First-principles data

## SnGaCuSiO₆ [R3]
LAK results
remark: doubtful: it includes the strain energy of another functional's geometry
alloy formation enthalpy from the R3 parent compounds CuGaSn₂O₆ and CuGaSi₂O₆: -3.347 meV per atom